Computed values

With r²SCAN, we obtain for the Ti6CO2(001) surface [#58] (13.3 Å film) a work function of 3.15 eV. With HSE, we obtain for a (010)-cut slab of AgAuCuSn (about 9 Å thick (on the ordered crystal's own axes), with Ni for the outermost Ag) a work function of 4.66 eV.